DFT results

r2SCAN+rVV10 predicts that C36H34O4 (P-1) has a mean Bader atomic volume of carbon of 9.6 Å^3, a mean Bader atomic volume of hydrogen of 6.6 Å^3 and a mean Bader atomic volume of oxygen of 15.9 Å^3. r2SCAN meta-GGA gives potassium metasilicate (P21/c) a mean Bader atomic volume of potassium of 20.1 Å^3, a mean Bader atomic volume of silicon of 2.9 Å^3 and a mean Bader atomic volume of oxygen of 18.6 Å^3.